Relaxed structures from a DFT study of a C vacancy near the interface of SiO2 on 4H-SiC(1-100)

They can include metastable forms and reference structures, such as a clean host or a free molecule. Learned potentials proposed many of the starting structures, and made any amorphous part.

A periodic cell (C79H4O69Si112, charge +4), relaxed in r2SCAN:
264
Lattice="12.3112 0 0 0 10.0772 0 -0.1149 0.7693 25.09" pbc="T T T"
Si 7.623 5.142 0.147
Si 4.53 5.276 0.145
C 4.626 7.192 0.14
C 7.8 7.054 0.152
C 1.495 7.185 0.224
H 3.044 10.036 0.157
Si 10.753 5.115 0.314
Si 1.49 5.295 0.286
C 10.742 7.014 0.333
C 6.084 4.582 1.047
Si 6.161 7.794 1.04
Si -0.005 2.657 1.138
Si 6.096 2.695 1.122
Si 3.033 2.791 1.097
C 9.158 4.542 1.121
Si 3.061 7.773 1.113
C 6.181 9.663 1.147
Si 9.194 2.695 1.214
C -0.003 4.546 1.163
C 3.044 4.684 1.176
Si 9.217 7.799 1.206
Si 12.302 7.783 1.173
C 3.053 9.638 1.183
C 12.241 9.65 1.177
C 9.204 9.665 1.168
Si 1.508 0.208 2.026
Si 4.594 0.217 2.004
C 1.537 2.098 2.022
C 4.559 2.11 1.998
Si 7.67 0.201 2.068
Si 10.742 0.203 2.082
C 7.64 2.094 2.07
C 10.753 2.091 2.066
Si 6.1 5.214 2.853
Si 9.198 5.208 2.894
Si 12.291 5.208 2.93
Si 3.046 5.258 2.93
C 3.058 7.148 2.909
C 6.145 7.117 2.856
C 12.284 7.111 2.931
C 9.212 7.11 2.957
Si 7.657 7.776 3.71
Si 1.519 2.717 3.802
Si 4.569 2.717 3.784
Si 7.657 2.698 3.825
Si 10.755 2.711 3.823
C 1.515 4.608 3.834
C 4.589 4.61 3.799
C 7.649 4.62 3.789
C 10.733 4.602 3.81
Si 1.519 7.762 3.811
Si 4.59 7.774 3.768
Si 10.768 7.757 3.827
C 1.506 9.646 3.812
C 10.744 9.634 3.846
C 4.6 9.653 3.795
C 7.674 9.624 3.86
Si -0.018 0.2 4.716
Si 3.049 0.2 4.691
Si 6.115 0.202 4.697
Si 9.222 0.195 4.724
C 3.049 2.092 4.696
C 6.117 2.091 4.69
C 9.206 2.089 4.716
C 12.288 2.093 4.707
Si 7.66 5.117 5.575
Si 1.509 5.232 5.607
Si 4.579 5.229 5.57
Si 10.752 5.226 5.585
C 1.515 7.13 5.598
C 4.611 7.128 5.555
C 10.741 7.12 5.596
Si -0.025 2.717 6.479
Si 3.042 2.716 6.467
Si 6.128 2.7 6.46
Si 9.211 2.701 6.49
C 3.056 4.608 6.492
C 6.121 4.62 6.465
C 9.207 4.625 6.481
C 12.269 4.608 6.496
Si -0.009 7.762 6.514
Si 3.049 7.761 6.492
Si 6.041 7.796 6.521
C -0.026 9.643 6.496
C 3.053 9.643 6.476
C 6.149 9.643 6.472
C 9.206 9.642 6.498
Si 9.331 7.802 6.564
C 4.594 2.093 7.33
C 1.501 2.092 7.361
C 7.667 2.093 7.359
C 10.751 2.103 7.395
Si 1.513 10.278 7.385
Si 4.579 10.276 7.368
Si 7.675 10.28 7.391
Si 10.774 10.281 7.411
Si 6.123 5.23 8.25
C 6.166 7.124 8.233
Si 3.053 5.234 8.285
Si 9.21 5.232 8.28
Si 12.27 5.235 8.285
C -0.035 7.129 8.288
C 3.067 7.13 8.268
C 9.202 7.126 8.268
Si 1.492 2.71 9.136
Si 4.591 2.72 9.094
Si 7.665 2.72 9.137
C 7.658 4.608 9.107
C 4.605 9.632 9.127
Si 10.765 2.721 9.192
C 1.491 4.599 9.154
C 4.611 4.609 9.17
C 10.726 4.611 9.215
Si 1.519 7.756 9.168
Si 4.612 7.753 9.154
Si 7.678 7.774 9.172
Si 10.752 7.762 9.202
C 1.508 9.642 9.16
C 10.761 9.647 9.181
C 7.686 9.652 9.153
C 3.055 2.062 9.926
C 6.114 2.087 9.97
C 9.202 2.092 10.03
Si 3.062 10.243 10.029
Si 6.133 10.283 10.017
C -0.012 2.105 10.116
Si -0.011 10.278 10.104
Si 9.228 10.28 10.067
Si 1.486 5.246 10.931
Si 7.634 5.255 10.857
C 1.521 7.135 10.938
C 4.673 7.132 10.927
C 7.682 7.148 10.936
Si 4.636 5.239 10.996
Si 10.738 5.256 11.028
C 10.707 7.147 10.994
Si 3.036 2.719 11.632
Si 6.047 2.702 11.719
Si 9.247 2.678 11.792
C 3.033 4.603 11.756
C 9.091 4.569 11.819
Si 3.111 7.715 11.791
Si -0.024 7.767 11.83
C 3.082 9.585 11.802
C 6.146 9.701 11.78
C 9.231 9.699 11.848
Si -0.007 2.761 11.937
C -0.047 4.649 11.939
C 6.203 4.569 11.875
Si 6.178 7.817 11.852
Si 9.179 7.821 11.893
C -0.015 9.629 11.889
C 4.516 2.106 12.61
C 1.618 2.049 12.677
C 7.587 2.13 12.672
C 10.732 2.081 12.739
Si 1.571 10.215 12.725
Si 4.593 10.292 12.685
Si 7.675 10.317 12.712
Si 10.779 10.28 12.828
O 8.709 4.921 13.166
O 3.299 6.941 13.231
O 12.222 7.104 13.317
Si 2.992 5.356 13.479
O 6.391 7.482 13.462
O 8.968 7.535 13.507
Si 7.126 4.494 13.55
Si 0.07 5.511 13.648
H 10.665 2.482 13.762
O 7.391 2.855 13.867
O 2.117 2.53 13.959
H 4.636 9.827 14.083
Si 3.761 2.789 14.165
O 1.56 5.26 14.198
O 1.733 9.688 14.232
O 7.625 9.698 14.208
O 4.01 4.414 14.328
Si 7.659 8.065 14.37
O 10.823 9.809 14.377
O 11.356 5.066 14.795
O 6.632 5.11 14.901
O 4.219 2.074 15.501
Si 1.758 8.973 15.695
O 2.791 7.716 15.754
O 7.643 7.773 15.946
Si 11.184 9.385 15.922
O 0.229 8.491 15.956
O 11.008 3.074 16.443
Si 11.319 4.662 16.376
Si 6.096 5.153 16.444
O 5.065 6.397 16.481
O 9.939 8.643 16.59
O 11.51 0.594 16.813
O 2.27 10.084 16.762
Si 3.973 7.511 16.866
Si 4.192 2.823 16.953
O 5.486 3.764 16.987
O 2.948 3.847 17.074
O 0.445 4.92 17.106
O 10.112 5.442 17.085
O 4.608 9.011 17.123
O 7.422 5.259 17.299
Si 8.502 8.326 17.261
Si 11.69 2.022 17.473
O 0.929 2.414 17.705
Si 1.523 3.919 17.821
Si 3.569 10.133 17.752
O 7.761 9.62 17.948
O 4.156 1.555 17.956
Si 8.806 5.52 18.039
O 3.231 7.084 18.245
O 8.68 7.13 18.371
O 11.021 2.141 18.932
O 8.91 4.356 19.178
O 3.155 9.577 19.217
O 1.789 4.341 19.356
Si 8.013 10.196 19.477
Si 3.312 8 19.582
O 9.589 9.776 19.594
O 7.888 1.77 19.768
O 4.795 7.767 20.179
Si 8.566 3.216 20.311
O 11.683 8.133 20.337
Si 11.28 2.148 20.53
O 2.08 7.59 20.523
O 7.022 9.302 20.464
Si 10.68 9.368 20.702
Si 1.194 4.325 20.852
O 0.201 3.063 21.023
Si 6.116 8.06 21.044
O 11.543 10.701 21.038
O 9.899 2.756 21.119
O 0.373 5.715 21.084
Si 0.592 7.319 21.069
O 6.943 6.667 21.228
O 7.772 4.139 21.439
O 2.44 4.134 21.92
O 9.684 8.975 21.928
Si 7.784 5.608 22.124
O 9.231 6.392 22.361
O 5.548 8.34 22.543
O 0.565 7.891 22.59
Si 9.364 7.87 23
O 2.945 8.931 23.099
Si 2.748 4.498 23.451
Si 1.408 8.789 23.605
Si 4.487 8.929 23.573
O 4.099 5.414 23.741
O 7.296 5.453 23.693
O 0.792 10.31 23.681
O 4.951 10.5 23.738
O 7.649 0.893 23.846
O 10.504 0.871 23.879
O 1.467 5.416 23.893
O 8.023 8.262 23.922
H 10.697 5.472 23.995
O 10.585 8.157 24.073
Si 6.17 1.127 24.518
Si 11.999 1.051 24.53
Si 9.077 1.217 24.56
O 2.868 3.263 24.555
O 5.971 2.733 24.74
O -0.089 2.667 24.755
O 9.078 2.833 24.807

A periodic cell (C79H4O69Si112, charge -4), relaxed in r2SCAN:
264
Lattice="12.3112 0 0 0 10.0772 0 -0.1149 0.7693 25.09" pbc="T T T"
C 4.602 7.194 0.145
Si 7.629 5.164 0.212
Si 4.54 5.282 0.191
C 7.76 7.065 0.21
C 1.49 7.186 0.244
H 3.044 10.035 0.187
Si 1.477 5.295 0.334
Si 10.744 5.151 0.369
C 10.738 7.041 0.369
C 6.075 4.568 1.038
Si 6.107 2.689 1.146
Si 3.035 2.78 1.146
C 9.158 4.534 1.12
Si 6.17 7.759 1.102
Si 9.179 2.695 1.236
Si 12.29 2.651 1.179
C 12.301 4.538 1.179
C 3.037 4.676 1.183
Si 9.205 7.744 1.239
Si 3.064 7.762 1.158
Si 12.271 7.757 1.21
C 3.048 9.63 1.208
C 6.169 9.647 1.166
C 9.196 9.644 1.187
C 12.235 9.637 1.206
Si 4.605 0.195 2.05
C 1.53 2.087 2.036
C 4.556 2.098 2.006
Si 1.504 0.191 2.063
Si 7.667 0.177 2.127
Si 10.714 0.178 2.125
C 7.634 2.081 2.054
C 10.743 2.078 2.078
C 6.145 7.103 2.833
Si 6.132 5.239 2.895
Si 9.167 5.233 2.938
C 3.061 7.143 2.927
C 9.217 7.096 2.94
Si 12.276 5.21 2.972
Si 3.06 5.259 2.967
C 12.291 7.106 2.953
Si 1.516 2.709 3.835
Si 4.587 2.719 3.814
Si 7.654 2.726 3.837
C 1.516 4.597 3.844
C 4.591 4.597 3.807
C 7.647 4.579 3.786
C 10.73 4.587 3.821
Si 1.519 7.742 3.841
Si 4.656 7.732 3.811
C 1.505 9.635 3.831
C 4.608 9.636 3.815
C 7.675 9.661 3.847
Si 10.733 2.712 3.852
Si 10.711 7.712 3.869
C 10.734 9.615 3.866
Si 7.676 7.688 4.173
Si 3.065 0.176 4.707
Si 6.151 0.184 4.726
Si 12.272 0.176 4.732
C 3.049 2.078 4.704
C 6.113 2.09 4.69
C 9.205 2.089 4.718
C 12.284 2.079 4.716
Si 9.186 0.177 4.752
Si 1.509 5.237 5.626
Si 4.613 5.249 5.595
Si 10.722 5.245 5.612
Si 7.665 5.45 5.583
C 1.517 7.127 5.621
C 4.6 7.117 5.583
C 10.753 7.107 5.625
Si 6.416 7.702 6.304
Si 8.931 7.701 6.319
Si 3.051 2.708 6.477
Si 6.133 2.728 6.454
Si 9.205 2.728 6.487
Si 12.274 2.71 6.492
C 3.053 4.594 6.497
C 6.119 4.584 6.468
C 9.217 4.583 6.49
C 12.277 4.594 6.501
Si 3.098 7.732 6.468
Si 12.251 7.731 6.491
C -0.028 9.626 6.505
C 3.051 9.626 6.485
C 6.127 9.667 6.49
C 9.224 9.669 6.515
C 4.582 2.078 7.335
Si 4.611 10.251 7.338
Si 7.674 10.259 7.342
C 1.5 2.073 7.362
C 7.665 2.088 7.357
C 10.763 2.086 7.407
Si 1.51 10.252 7.362
Si 10.733 10.258 7.38
Si 6.129 5.247 8.205
Si 9.209 5.251 8.234
Si 3.064 5.224 8.272
Si 12.258 5.226 8.273
C -0.034 7.115 8.297
C 3.064 7.115 8.277
C 6.137 7.109 8.257
C 9.223 7.112 8.284
Si 1.489 2.694 9.118
Si 4.596 2.708 9.065
Si 7.666 2.716 9.097
C 7.658 4.592 9.097
Si 1.516 7.737 9.137
Si 4.646 7.723 9.108
Si 7.678 7.729 9.099
C 4.597 9.611 9.128
C 7.682 9.627 9.142
Si 10.753 2.717 9.17
C 1.492 4.584 9.155
C 4.61 4.591 9.176
C 10.732 4.603 9.22
Si 10.711 7.738 9.151
C 1.504 9.625 9.16
C 10.76 9.632 9.182
C 3.054 2.042 9.918
C 6.112 2.066 9.958
C 9.197 2.075 10.021
Si 3.067 10.22 9.991
Si 6.136 10.255 9.971
Si 9.212 10.266 10.021
C -0.01 2.093 10.116
Si -0.026 10.264 10.067
Si 7.654 5.243 10.819
Si 1.487 5.235 10.905
C 1.521 7.124 10.939
C 4.66 7.114 10.947
C 7.683 7.136 10.95
Si 4.652 5.224 10.962
Si 10.717 5.262 11.002
C 10.721 7.151 11.015
Si 3.037 2.697 11.598
Si 6.074 2.675 11.69
Si 9.209 2.687 11.773
C 3.035 4.583 11.753
C 9.124 4.563 11.772
Si 3.113 7.691 11.772
Si -0.028 7.758 11.806
Si 6.176 7.795 11.818
C 3.073 9.565 11.801
C 6.14 9.674 11.765
C 9.221 9.691 11.841
Si -0.014 2.751 11.913
C 6.211 4.547 11.858
C -0.044 4.647 11.934
Si 9.177 7.809 11.863
C -0.018 9.623 11.89
C 1.613 2.048 12.649
C 4.52 2.088 12.59
C 7.605 2.117 12.629
Si 4.595 10.272 12.638
C 10.734 2.087 12.714
Si 1.568 10.224 12.667
Si 7.65 10.328 12.659
Si 10.758 10.291 12.769
O 8.705 4.939 13.158
O 3.258 6.924 13.251
O -0.041 7.108 13.332
Si 2.985 5.328 13.442
Si 7.157 4.444 13.494
O 6.377 7.503 13.477
O 8.983 7.57 13.524
Si 0.093 5.505 13.597
H 10.662 2.478 13.737
O 7.314 2.836 13.892
O 2.126 2.506 13.965
Si 3.768 2.771 14.104
H 4.623 9.831 14.054
O 1.563 5.226 14.214
O 1.709 9.737 14.225
O 7.614 9.732 14.195
O 3.997 4.399 14.343
Si 7.657 8.101 14.319
O 10.822 9.843 14.372
O 11.392 5.105 14.81
O 6.657 5.113 14.861
O 4.197 2.082 15.49
Si 1.755 9.012 15.648
O 2.789 7.755 15.745
O 7.652 7.824 15.93
Si 11.186 9.421 15.882
O 0.236 8.531 15.983
Si 11.335 4.695 16.36
Si 6.11 5.166 16.361
O 11.02 3.107 16.464
O 5.08 6.422 16.453
O 9.964 8.684 16.62
O 11.513 0.622 16.813
Si 3.99 7.539 16.818
O 2.277 10.106 16.751
Si 4.19 2.851 16.904
O 5.478 3.8 16.969
O 2.949 3.872 17.102
O 10.12 5.46 17.09
O 4.628 9.04 17.09
O 0.439 4.939 17.16
Si 8.504 8.358 17.229
O 7.409 5.277 17.279
Si 11.696 2.042 17.475
O 0.937 2.431 17.723
Si 3.587 10.162 17.712
Si 1.53 3.937 17.849
O 4.167 1.587 17.934
Si 8.793 5.541 18.013
O 7.78 9.646 17.964
O 3.258 7.115 18.208
O 8.674 7.151 18.343
O 11.033 2.16 18.936
O 8.897 4.364 19.145
O 3.19 9.604 19.186
O 1.816 4.339 19.384
Si 8.026 10.204 19.505
Si 3.346 8.023 19.553
O 9.604 9.805 19.614
O 7.893 1.793 19.779
O 4.838 7.785 20.109
Si 8.557 3.26 20.325
O 11.711 8.176 20.334
Si 11.282 2.172 20.542
O 2.095 7.606 20.456
O 7.017 9.32 20.468
Si 10.678 9.379 20.753
Si 1.214 4.356 20.893
O 11.544 0.652 21.035
O 0.199 3.099 21.008
O 0.391 5.754 21.046
O 9.904 2.801 21.101
Si 0.622 7.362 21.082
Si 6.108 8.07 21.079
O 6.928 6.675 21.223
O 7.774 4.195 21.419
O 9.67 8.972 21.926
O 2.438 4.159 21.952
Si 7.804 5.664 22.175
O 9.248 6.44 22.301
O 5.453 8.339 22.509
O 0.635 7.925 22.567
Si 9.383 7.891 23.08
O 2.93 8.989 23.105
Si 2.742 4.522 23.522
Si 4.465 8.93 23.643
O 4.093 5.429 23.745
O 7.325 5.475 23.704
Si 1.41 8.805 23.68
O 0.756 10.312 23.684
O 4.985 10.488 23.722
O 7.651 0.892 23.864
O 10.492 0.866 23.89
O 1.451 5.437 23.9
O 7.996 8.218 23.879
H 10.707 5.511 24.041
O 10.674 8.12 24.02
Si 11.973 1.036 24.596
Si 6.177 1.106 24.586
Si 9.07 1.195 24.635
O 2.851 3.263 24.567
O 5.952 2.717 24.741
O -0.095 2.656 24.771
O 9.092 2.821 24.811

A periodic cell (C79H4O69Si112, charge -3, net moment 1 μB), relaxed in r2SCAN:
264
Lattice="12.3112 0 0 0 10.0772 0 -0.1149 0.7693 25.09" pbc="T T T"
C 4.589 7.2 0.141
Si 7.618 5.173 0.209
Si 4.525 5.287 0.184
C 7.748 7.076 0.208
C 1.473 7.191 0.245
H 3.031 10.039 0.181
Si 1.466 5.299 0.33
Si 10.733 5.158 0.378
C 10.723 7.047 0.398
C 6.063 4.578 1.04
Si 6.093 2.697 1.139
Si 3.024 2.785 1.139
C 9.144 4.55 1.136
Si 3.049 7.767 1.149
Si 6.154 7.773 1.073
Si 9.171 2.708 1.237
Si 12.282 2.657 1.178
C 12.29 4.544 1.184
C 3.026 4.681 1.183
Si 12.261 7.766 1.215
C 3.037 9.635 1.203
C 12.225 9.645 1.205
C 6.161 9.659 1.157
C 9.187 9.656 1.184
Si 9.183 7.759 1.25
Si 4.594 0.201 2.04
C 1.521 2.092 2.036
C 4.546 2.102 2.001
Si 1.495 0.197 2.058
Si 7.66 0.2 2.105
Si 10.708 0.19 2.12
C 7.623 2.096 2.053
C 10.733 2.088 2.08
C 6.128 7.116 2.813
Si 6.113 5.236 2.886
C 3.044 7.145 2.92
Si 9.149 5.236 2.951
Si 12.267 5.213 2.973
Si 3.046 5.259 2.962
C 9.165 7.116 2.986
C 12.267 7.111 2.963
Si 1.51 2.711 3.832
Si 4.576 2.717 3.807
Si 7.64 2.725 3.837
C 1.506 4.599 3.844
C 4.58 4.597 3.801
C 7.627 4.586 3.797
C 10.716 4.599 3.827
Si 1.507 7.746 3.84
Si 4.628 7.736 3.805
C 1.498 9.638 3.828
C 4.601 9.637 3.807
C 7.672 9.679 3.829
Si 10.726 2.718 3.852
Si 10.698 7.729 3.876
C 10.728 9.626 3.865
Si 7.567 7.751 4.021
Si 3.061 0.176 4.703
Si 6.141 0.189 4.72
Si 9.188 0.192 4.749
Si 12.272 0.184 4.731
C 3.042 2.077 4.7
C 6.103 2.087 4.687
C 9.195 2.096 4.72
C 12.276 2.086 4.716
Si 1.505 5.234 5.625
Si 4.605 5.239 5.591
Si 10.708 5.247 5.617
Si 7.616 5.343 5.61
C 1.515 7.124 5.618
C 4.629 7.103 5.563
C 10.713 7.122 5.637
Si 6.535 7.666 6.226
Si 3.052 2.699 6.476
Si 6.121 2.698 6.46
Si 9.201 2.724 6.496
Si 12.275 2.715 6.492
C 6.094 4.543 6.48
C 3.049 4.586 6.494
C 9.202 4.588 6.497
C 12.267 4.602 6.5
Si 3.116 7.724 6.461
Si 12.254 7.737 6.5
Si 9.009 7.763 6.465
C -0.022 9.629 6.503
C 3.061 9.617 6.477
C 6.158 9.644 6.47
C 9.242 9.687 6.52
C 4.581 2.052 7.333
Si 4.629 10.225 7.329
Si 7.677 10.262 7.35
C 1.5 2.071 7.359
C 7.665 2.084 7.361
C 10.764 2.096 7.41
Si 1.522 10.249 7.362
Si 10.754 10.275 7.39
Si 6.133 5.233 8.211
C 6.18 7.093 8.222
Si 3.07 5.218 8.271
Si 9.213 5.243 8.252
Si 12.264 5.226 8.279
C -0.024 7.116 8.296
C 3.081 7.108 8.265
C 9.242 7.117 8.304
Si 1.497 2.69 9.12
Si 4.602 2.695 9.064
Si 7.671 2.709 9.107
C 7.665 4.587 9.102
Si 1.535 7.734 9.135
Si 4.675 7.712 9.086
Si 7.682 7.727 9.117
C 4.614 9.599 9.117
C 7.692 9.623 9.143
Si 10.76 2.717 9.18
C 1.498 4.581 9.152
C 4.616 4.581 9.172
C 10.738 4.604 9.224
Si 10.737 7.743 9.173
C 1.516 9.621 9.155
C 10.771 9.635 9.183
C 3.061 2.035 9.916
C 6.118 2.06 9.959
C 9.205 2.073 10.024
Si 3.081 10.212 9.988
Si 6.145 10.25 9.974
Si 9.222 10.265 10.03
C -0.002 2.092 10.115
Si -0.012 10.264 10.072
Si 7.66 5.236 10.829
Si 1.496 5.23 10.906
C 1.534 7.12 10.932
C 4.678 7.106 10.925
Si 4.66 5.216 10.961
Si 10.727 5.259 11.012
C 7.695 7.13 10.951
C 10.732 7.149 11.016
Si 3.046 2.691 11.599
Si 6.08 2.67 11.695
C 3.045 4.578 11.748
Si 9.217 2.684 11.782
C 9.131 4.56 11.778
Si 3.13 7.686 11.76
Si -0.012 7.757 11.808
Si 6.186 7.791 11.818
C 3.087 9.559 11.793
C 6.15 9.668 11.763
C 9.231 9.688 11.842
Si -0.004 2.748 11.918
C 6.217 4.542 11.858
C -0.033 4.645 11.935
Si 9.187 7.808 11.87
C -0.006 9.62 11.887
C 1.623 2.043 12.649
C 4.528 2.083 12.59
C 7.612 2.112 12.631
Si 4.605 10.267 12.639
C 10.744 2.083 12.716
Si 1.581 10.218 12.669
Si 7.658 10.324 12.662
Si 10.77 10.288 12.774
O 8.708 4.936 13.16
O 3.284 6.919 13.235
O -0.03 7.106 13.328
Si 3 5.325 13.44
Si 7.16 4.44 13.502
O 6.386 7.496 13.472
O 8.989 7.565 13.525
Si 0.104 5.504 13.603
H 10.673 2.473 13.74
O 7.317 2.831 13.892
O 2.134 2.504 13.961
Si 3.777 2.766 14.109
H 4.632 9.822 14.052
O 1.578 5.23 14.209
O 1.723 9.726 14.22
O 7.619 9.725 14.194
O 4.01 4.395 14.337
Si 7.662 8.095 14.323
O 10.83 9.835 14.369
O 11.401 5.103 14.809
O 6.656 5.112 14.861
O 4.206 2.077 15.491
Si 1.762 9.005 15.649
O 2.796 7.746 15.742
O 7.655 7.82 15.931
Si 11.192 9.417 15.884
O 0.242 8.526 15.977
Si 11.342 4.694 16.362
Si 6.115 5.161 16.368
O 11.026 3.106 16.461
O 5.082 6.414 16.462
O 9.966 8.683 16.618
O 2.283 10.101 16.748
O 11.52 0.621 16.808
Si 3.991 7.531 16.824
Si 4.198 2.844 16.909
O 5.487 3.792 16.97
O 2.957 3.866 17.101
O 10.13 5.461 17.093
O 4.629 9.031 17.096
O 0.45 4.937 17.152
Si 8.507 8.357 17.232
O 7.42 5.273 17.273
Si 11.701 2.04 17.473
O 0.94 2.43 17.724
Si 3.589 10.155 17.715
Si 1.536 3.935 17.845
O 4.172 1.579 17.936
Si 8.8 5.54 18.013
O 7.78 9.644 17.965
O 3.25 7.11 18.211
O 8.677 7.15 18.344
O 11.033 2.155 18.933
O 8.899 4.367 19.149
O 3.186 9.6 19.187
O 1.817 4.342 19.381
Si 8.021 10.207 19.505
Si 3.338 8.019 19.555
O 9.596 9.804 19.623
O 7.89 1.795 19.781
O 4.83 7.78 20.116
Si 8.558 3.26 20.325
O 11.703 8.174 20.334
Si 11.281 2.17 20.538
O 2.09 7.609 20.466
O 7.011 9.322 20.47
Si 10.676 9.38 20.753
Si 1.209 4.356 20.885
O 11.545 0.651 21.038
O 0.198 3.098 21.008
O 0.386 5.752 21.048
O 9.904 2.797 21.101
Si 0.614 7.361 21.08
Si 6.103 8.072 21.076
O 6.927 6.68 21.232
O 7.78 4.197 21.427
O 9.68 8.978 21.941
O 2.432 4.161 21.95
Si 7.803 5.665 22.176
O 9.243 6.446 22.322
O 5.449 8.345 22.51
O 0.612 7.922 22.571
Si 9.374 7.901 23.087
O 2.915 8.987 23.106
Si 2.731 4.523 23.515
Si 4.452 8.936 23.63
O 4.082 5.431 23.746
O 7.319 5.479 23.71
Si 1.392 8.806 23.673
O 0.747 10.316 23.686
O 4.969 10.496 23.721
O 7.642 0.906 23.86
O 10.484 0.88 23.887
O 1.441 5.438 23.903
O 7.985 8.233 23.887
H 10.687 5.525 24.05
O 10.645 8.139 24.057
Si 11.966 1.044 24.59
Si 6.164 1.118 24.572
Si 9.062 1.209 24.625
O 2.842 3.267 24.566
O 5.943 2.729 24.736
O -0.104 2.664 24.774
O 9.082 2.834 24.816
